Computed values

* adsorbate-free Pt (111) facet, N atom (bonded to 2 C and Hf, and to Pt of the surface; one of 3 alike) of intact adsorbed HfCp(NMe2)3, coverage 0.94 per nm²: PBEsol ΔSCF on r²SCAN+rVV10 geometries (remark: not checked against measurements) core-level N 1s binding-energy shift (relative to N bonded to 2 C and Hf in gaseous HfCp(NMe2)3, a mean over 3 such atoms, after adding the adsorbate-free surface's work function) 1.68 eV
* Si3N4/GaN stack with interfaces on the polar GaN faces, N atom (bonded to 4 Si at 1.78 to 1.96 Å; 2.1 Å from the defect's centre; 4.1 Å into the amorphous Si3N4 from the interface at the N face (000-1) of GaN) at an N vacancy (charge +3; 4.0 Å into the amorphous Si3N4 from the interface at the N face (000-1) of GaN) in a stack: r²SCAN ΔSCF on HSE06 geometries (remark: atoms' shifts narrowly missed their lab check; one small model of the interface; includes this model's interface dipole) N 1s binding energy shift referenced to the average in the interior of defect-free GaN 2.53 eV
* SiO2/GaN stack with interfaces on the polar GaN faces, N atom (bonded to 1 Si at 1.68 Å and 3 Ga at 2.05 to 2.07 Å; bonded to the added Si; 1.4 Å into the GaN from the interface at the Ga face (0001) of GaN) at a Ga dangling bond (backed by three N) with Si in place of the Ga (charge +2; 1.3 Å into the GaN from the interface at the Ga face (0001) of GaN) in a stack: PBEsol ΔSCF on HSE06 geometries (remark: atoms' shifts narrowly missed their lab check; one small model of the interface) N 1s binding energy shift referenced to the average in the interior of defect-free GaN 1.33 eV, initial-state (IS) core-level shift ΔEIS of N 1s, with the mean binding energy inside the defect-free GaN taken as zero 1.19 eV, screening contribution to the N 1s core-level shift, referenced to the average inside the GaN without the defect 0.14 eV
* Si3N4/Al0.25Ga0.75N stack with interfaces on the polar Al0.25Ga0.75N faces, N atom (bonded to 1 N at 1.53 Å and 2 Si at 1.81 to 1.86 Å; 0.0 Å from the defect's centre; 3.4 Å into the amorphous Si3N4 from the interface at the N face (000-1) of Al0.25Ga0.75N) at an N dangling bond (backed by two Si) (charge +1; 3.4 Å into the amorphous Si3N4 from the interface at the N face (000-1) of Al0.25Ga0.75N) in a stack: PBEsol ΔSCF on HSE06 geometries (remark: atoms' shifts narrowly missed their lab check; one small model of the interface; the defect has rebonded away from its first site; includes this model's interface dipole) N 1s binding energy shift referenced to the average in the interior of defect-free Al0.25Ga0.75N 1.86 eV, initial-state (IS) core-level shift ΔEIS of N 1s, with the mean binding energy inside the defect-free Al0.25Ga0.75N taken as zero 1.62 eV, screening contribution to the N 1s core-level shift, referenced to the average inside the Al0.25Ga0.75N without the defect 0.24 eV
* HfO2 film on the GaN(0001) substrate, N atom (bonded to 3 Ga at 1.90 to 1.92 Å and 1 Hf at 2.61 Å; 0.0 Å from the defect's centre; 0.9 Å into the GaN from the interface at the N face (000-1) of GaN) at an N dangling bond (backed by three Ga) (charge -1; 0.9 Å into the GaN from the interface at the N face (000-1) of GaN) in a stack: HSE06 ΔSCF (remark: atoms' shifts narrowly missed their lab check; one small model of the interface) XPS binding-energy shift of N 1s from the same atom's defect-free value -1.86 eV
* wurtzite AlN, boron–magnesium complex (B_Al–Mg_Al), charge -1, atom: N with 1 B at 1.59 Å, 2 Al at 1.89 to 1.90 Å and 1 Mg at 2.07 Å, 1.6 Å from the defect: PBEsol ΔSCF on r²SCAN geometries (remark: such values missed their lab check) N 1s core-level binding energy shift from the defect-free crystal -0.74 eV
* adsorbate-free Ru (0001) facet, N atom (bonded to 2 C and Hf, and to Ru of the surface; one of 3 alike) of intact adsorbed HfCp(NMe2)3, coverage 0.99 per nm²: PBEsol ΔSCF on r²SCAN+rVV10 geometries (remark: not checked against measurements) core-level N 1s binding-energy shift (relative to N bonded to 2 C and Hf in gaseous HfCp(NMe2)3, a mean over 3 such atoms, after adding the adsorbate-free surface's work function) 1.19 eV
* amorphous HfO2 with 6.7 OH per nm², N atom (bonded to 2 C and Hf) of intact adsorbed HfCp(NMe2)3, coverage 0.84 per nm²: r²SCAN ΔSCF on r²SCAN+rVV10 geometries (remark: not checked against measurements; one small patch, and a learned potential made the glass; at best metastable, as a reacted form is lower; a bond of the surface opens) nitrogen 1s core-electron binding-energy shift relative to N bonded to 2 C and Hf in gaseous HfCp(NMe2)3, averaged over 3 such atoms -0.68 eV, initial-state term of the N 1s BE shift, ref. N bonded to 2 C and Hf in gaseous HfCp(NMe2)3 (average of 3 such atoms) 0.09 eV, final-state (screening) part of the N 1s shift relative to N bonded to 2 C and Hf in gaseous HfCp(NMe2)3, a mean over 3 such atoms -0.77 eV
* MgO (space group Fm-3m), boron–nitrogen complex (B_Mg–N_O), charge -2, atom: N with 1 B at 1.34 Å and 5 Mg at 2.07 to 2.18 Å, part of the defect: PBEsol ΔSCF on r²SCAN geometries (remark: such values missed their lab check) N 1s XPS chemical shift vs. N on the O site (q = -1) 1.62 eV
* clean InAs(110) surface, N atom (in C2H6N; bonded to 2 C, and to In of the surface) of the adsorbed product of the step Hf(NMe2)4 → Hf(NMe2)3* + NMe2*, coverage 0.64 per nm²: HSE06 ΔSCF on r²SCAN+rVV10 geometries (remark: not checked against measurements; the product may have lower forms) N 1s XPS chemical shift vs. N bonded to 2 C and one Hf in gaseous tetrakis(dimethylamido)hafnium -1.44 eV
* adsorbate-free Ir (111) facet, N atom (in C8H20N2Si; bonded to H, C and Si, and to Ir of the surface) of reacted SiH2(NHtBu)2 (split into C8H20N2Si (on Ir) and 2 × H (on Ir)), coverage 0.63 per nm²: RPBE ΔSCF on r²SCAN+rVV10 geometries (remark: not checked against measurements; other products may be lower) core-level N 1s binding-energy shift (relative to N bonded to H, C and Si in gaseous SiH2(NHtBu)2, after adding the adsorbate-free surface's work function) 0.30 eV
* dehydrated a-SiO2 surface carrying free OH groups (1.4 per nm²) alongside strained, exposed Si atoms, N atom (in C9H17N2Zr; bonded to 2 C and Zr; N-C 1.44 to 1.46 Å, N-Zr 2.05 Å) of reacted ZrCp(NMe2)3 (split into C9H17N2Zr (on O) and C2H6N (on Si)), coverage 0.69 per nm²: PBEsol ΔSCF on r²SCAN+rVV10 geometries (remark: not checked against measurements; one small patch, and a learned potential made the glass; the surface is metastable, as it has a lower form; other products may be lower) N 1s chemical shift relative to N bonded to 2 C and Zr in gaseous cyclopentadienyltris(dimethylamido)zirconium, averaged over 3 such atoms 0.41 eV
* clean Cu2O(111) surface, N atom (in H8NSi3; bonded to 3 Si) of reacted trisilylamine (split into H8NSi3 (on Cu and O) and H (on Cu)), coverage 0.81 per nm²: PBEsol ΔSCF on r²SCAN+rVV10 geometries (remark: not checked against measurements; another termination may be more stable; the surface is metastable, as it has a lower form; other products may be lower) N 1s BE shift from N with 3 bonded Si neighbors in SiH3(NSi2H6) vapor -0.68 eV
* Al2O3 film on the GaN(0001) substrate, N atom (bonded to 1 H at 1.01 Å and 3 Ga at 1.95 to 1.97 Å; bonded to the added H; 1.2 Å into the GaN from the interface at the Ga face (0001) of GaN) at interstitial H (charge +1; 2.2 Å into the GaN from the interface at the Ga face (0001) of GaN) in a stack: HSE06 ΔSCF (remark: atoms' shifts narrowly missed their lab check; one small model of the interface; the glass has partly ordered) XPS binding-energy shift of N 1s from the same atom's defect-free value 1.30 eV
* h-BN, vacancy–hydrogen complex (v_B–H_i), at the measured lattice, charge -2, atom: N with 2 B at 1.38 Å, 1.5 Å from the defect: PBEsol ΔSCF on r²SCAN geometries (remark: such values missed their lab check) N 1s core-level binding energy shift from the defect-free crystal -4.30 eV
* amorphous InGaZnO4 with 6.9 OH per nm², N atom (in C4H12HfN2; bonded to 2 C and Hf, and to Ga of the surface) of the adsorbed product of the step O-H* + O-Hf(NMe2)3* → (O)2Hf(NMe2)2* + HNMe2 (earlier: Hf(NMe2)4 binds at O-H and loses NMe2 as HNMe2), coverage 0.86 per nm²: PBEsol ΔSCF on r²SCAN+rVV10 geometries (remark: not checked against measurements; one small patch, and a learned potential made the glass; the surface is metastable, as it has a lower form; the product may have lower forms) N 1s XPS chemical shift vs. N bonded to 2 C and one Hf in gaseous tetrakis(dimethylamido)hafnium 0.14 eV
* Si0.5Ge0.5(100)-(2×1), with one H on each dimer atom, N atom (in C6H18AlN3; bonded to 2 C and Al, and to Si of the surface) of reacted Al(NMe2)3 (inserted into a surface Ge-Si bond), coverage 0.82 per nm²: r²SCAN ΔSCF on r²SCAN+rVV10 geometries (remark: not checked against measurements; one random arrangement of the alloy; other products may be lower) N 1s CLS (reference: N bonded to 2 C and Al in gas-phase Al(N(CH3)2)3) 0.99 eV, initial-state part of the N 1s shift (relative to N bonded to 2 C and Al in gaseous Al(NMe2)3) 2.84 eV, final-state (screening) part of the N 1s shift (relative to N bonded to 2 C and Al in gaseous Al(NMe2)3) -1.85 eV
* hydroxylated monoclinic ZrO2 (001) facet with 7.5 μ-OH groups per nm², N atom (in C7H12HfNO; bonded to 2 C and Hf; accepting an H bond from O) of the adsorbed product of the step O-Hf(C5H5)(NMe2)2* + H2O → O-Hf(C5H5)(NMe2)(OH)* + HNMe2 (earlier: HfCp(NMe2)3 binds at O-H and loses NMe2 as HNMe2), coverage 0.93 per nm²: HSE06 ΔSCF on r²SCAN+rVV10 geometries (remark: not checked against measurements; the product may have lower forms) nitrogen 1s core-electron binding-energy shift relative to N bonded to 2 C and Hf in gaseous HfCp(NMe2)3, averaged over 3 such atoms -0.48 eV
* TiN(111) slab capped by a complete O plane in place of the next N plane, with one O–H bond per three capping O atoms, N atom (in C12H35HfN4; bonded to 2 C and Hf) of reacted Hf(NEtMe)4 (turned into C12H35HfN4 (with H3 from the slab, on O)), coverage 0.62 per nm²: r²SCAN ΔSCF on r²SCAN+rVV10 geometries (remark: not checked against measurements; an idealized termination; other products may be lower; the hole is probably overscreened in this small cell; a charge-transfer final state, so the main line may lie higher) core-level N 1s binding-energy shift (relative to N bonded to 2 C and Hf in gaseous Hf(NEtMe)4, after adding the adsorbate-free surface's work function) 0.31 eV, final-state (screening) part of the N 1s shift (relative to N bonded to 2 C and Hf in gaseous Hf(NEtMe)4, after adding the adsorbate-free surface's work function) -1.33 eV
* β-Si3N4(0001) with 6.0 OH and 6.0 NH per nm², N atom (in C11H24HfN3; bonded to H, 2 C and Hf) of reacted HfCp(NMe2)3 (turned into C11H24HfN3 (with H from the slab, on O)), coverage 0.67 per nm²: PBEsol ΔSCF on r²SCAN+rVV10 geometries (remark: not checked against measurements; the surface is metastable, as it has a lower form; other products may be lower) nitrogen 1s core-electron binding-energy shift relative to N bonded to 2 C and Hf in gaseous HfCp(NMe2)3, averaged over 3 such atoms 2.31 eV
* diamond-cubic Ge (space group Fd-3m), indium–nitrogen complex (In_Ge–N_Ge), at the measured lattice, charge 0, atom: N with 3 Ge at 2.06 Å and 1 In at 2.34 Å, part of the defect: HSE06 ΔSCF on r²SCAN geometries (remark: such values missed their lab check; one k-point can split like atoms by about 0.3 eV) N 1s XPS chemical shift vs. N on the Ge site (q = -1) 1.19 eV
* hexagonal La2O3 (space group P-3m1), N on O's site next to Y on La's site, charge -1, on the O site with 6 La at 2.73 Å, atom: N with 1 Y at 2.60 Å, 5 La at 2.64 to 2.79 Å and 6 O at 3.10 to 3.23 Å, part of the defect: r²SCAN ΔSCF (remark: such values missed their lab check) N 1s XPS chemical shift vs. N on the O site (q = -1) -0.14 eV, initial-state N 1s binding-energy shift with respect to the N_O defect with charge -1 0.04 eV, final-state contribution to the N 1s core-level shift relative to N on the O site in charge state -1 -0.18 eV
* hydroxylated (010) face of beta-Ga2O3 bearing 5.8 terminal and 5.8 bridging OH groups per square nanometer, N atom (in C4H12N2Sn; bonded to 2 C and Sn; one of 2 alike) of the adsorbed product of the step O-H* + O-Sn(NMe2)3* → (O)2Sn(NMe2)2* + HNMe2 (earlier: Sn(NMe2)4 binds at O-H and loses NMe2 as HNMe2), coverage 0.73 per nm²: PBEsol ΔSCF on r²SCAN+rVV10 geometries (remark: not checked against measurements; the product may have lower forms) N 1s core-level shift relative to N bonded to 2 C and Sn in gas-phase Sn(NMe2)4 -1.05 eV
* SiO2/Si3N4 interface, N atom (bonded to 2 Si at 1.62 to 1.65 Å with an angle of 135°; 3.4 Å from the defect's centre; 2.6 Å into the amorphous Si3N4 from the interface) at a Si dangling bond (backed by two N and one O) with As in place of the Si (charge -1; spin moment 1 μB; 0.1 Å into the amorphous Si3N4 from the interface) in a stack: PBEsol ΔSCF on HSE06 geometries (remark: atoms' shifts narrowly missed their lab check; one small model of the interface; the mean of any spin-split line) XPS binding-energy shift of N 1s from the same atom's defect-free value -2.35 eV
* wurtzite GaN (space group P63mc), beryllium–hydrogen complex (Be_Ga–H_i), charge 0, atom: N with 1 H at 1.01 Å and 3 Ga at 1.94 Å, 1.0 Å from the defect: HSE06 ΔSCF on r²SCAN geometries (remark: such values missed their lab check) N 1s core-level binding energy shift from the defect-free crystal 0.79 eV
* clean CoSi2(111) surface with Si–Co–Si trilayer termination, N atom (bonded to 2 C and Si, and to Si of the surface) of intact adsorbed SiH3(NMe2), coverage 0.91 per nm²: r²SCAN ΔSCF on r²SCAN+rVV10 geometries (remark: not checked against measurements; at best metastable, as a reacted form is lower) core-level N 1s binding-energy shift (relative to N bonded to 2 C and Si in gaseous SiH3(NMe2), after adding the adsorbate-free surface's work function) 0.83 eV, initial-state part of the N 1s shift (relative to N bonded to 2 C and Si in gaseous SiH3(NMe2), after adding the adsorbate-free surface's work function) 3.54 eV, final-state (screening) part of the N 1s shift (relative to N bonded to 2 C and Si in gaseous SiH3(NMe2), after adding the adsorbate-free surface's work function) -2.71 eV
* HfO4Zr (space group Pc), nitrogen–scandium complex (N_O–Sc_Hf), polar orthorhombic phase, Hf and Zr in alternate (001) planes, charge +2, on the O site with 2 Hf at 2.04 to 2.13 Å and 1 Zr at 2.17 Å, atom: N with 2 O at 1.47 Å, 1 Sc at 2.09 Å and 1 Hf at 2.26 Å, part of the defect: HSE06 ΔSCF on r²SCAN geometries (remark: such values missed their lab check) N 1s XPS chemical shift vs. N on the O site (q = -1) 5.82 eV
* zinc-blende ZnS(110) surface with one H2S for every top-layer Zn, a third of them dissociated into SH and H, N atom (in C2H8N, which has no bond to the surface; bonded to 2 H and 2 C; donating 2 H bonds to S) of reacted HNMe2 (turned into C2H8N (with H from the slab, with no bond to the surface)), coverage 0.82 per nm²: r²SCAN ΔSCF on r²SCAN+rVV10 geometries (remark: not checked against measurements; the surface is metastable, as it has a lower form; other products may be lower) N 1s core-level shift relative to N bonded to H and 2 C in gas-phase HNMe2 1.88 eV, initial-state part of the N 1s shift (relative to N bonded to H and 2 C in gaseous HNMe2) 3.68 eV, final-state (screening) part of the N 1s shift (relative to N bonded to H and 2 C in gaseous HNMe2) -1.80 eV
* hydroxylated wurtzite ZnO(0001), with 5.6 bridging OH per nm², N atom (bonded to 3 Si, and to Zn of the surface) of intact adsorbed trisilylamine, coverage 0.92 per nm²: PBEsol ΔSCF on r²SCAN+rVV10 geometries (remark: not checked against measurements; the slab has an unscreened polarization field; at best metastable, as a reacted form is lower; a bond of the surface opens) N 1s BE shift from N with 3 bonded Si neighbors in SiH3(NSi2H6) vapor -2.75 eV
* bare Cu(111), N atom (bonded to 2 C and Si; one of 3 alike) of intact adsorbed SiH(NMe2)3, coverage 1.14 per nm²: r²SCAN ΔSCF on r²SCAN+rVV10 geometries (remark: not checked against measurements; the hole is probably overscreened in this small cell) EB(N 1s) + Φ(adsorbate-free surface) − EB(N 1s, N bonded to 2 C and Si in gas-phase SiH(NMe2)3) -0.01 eV
* adsorbate-free W (110) facet, N atom (in C2H6N; bonded to 2 C, and to 2 W of the surface) of reacted Ta(NMe2)5 (split into C8H24N4Ta (on W) and C2H6N (on W)), coverage 0.88 per nm²: PBEsol ΔSCF on r²SCAN+rVV10 geometries (remark: not checked against measurements; other products may be lower) core-level N 1s binding-energy shift (relative to N bonded to 2 C and Ta in gaseous Ta(NMe2)5, a mean over 5 such atoms, after adding the adsorbate-free surface's work function) 0.99 eV
* adsorbate-free Ta (110) facet, N atom (in H3N2; bonded to 2 H and N, and to Ta of the surface) of the adsorbed product of the step N2H4 → NHNH2* + H* (N2H4 dissociates at a bond to H), coverage 0.81 per nm²: RPBE ΔSCF on r²SCAN+rVV10 geometries (remark: not checked against measurements; the product may have lower forms) EB(N 1s) + Φ(adsorbate-free surface) − EB(N 1s, N bonded to 2 H and N in N2H4 gas) -0.81 eV